First-principles data

formula	symmetry	method	calculated band gap by G0W0 [eV]
Na2TiBr6	R-3	G0W0@r2SCAN	3.50